Computed values

* Ga$_{2}$ZnAuCa in Imm2, orthorhombic: r²SCAN states at Fermi level with spin-orbit coupling 0.36 per eV per atom
* AcRuPN in P4/nmm: r²SCAN permittivity at 633 nm (ε1) 8.0, permittivity at 633 nm (ε2) 5.8
* NH$_{4}$Ti(C$_{2}$O$_{4}$)$_{2}$·2H$_{2}$O in P6$_{4}$22, hexagonal: r2SCAN+U+rVV10 distance to the next valence band of its spin 0.00 eV
* Rb4CuAgP2 in C2/m: r2SCAN+rVV10 volume 29.4 Å³/atom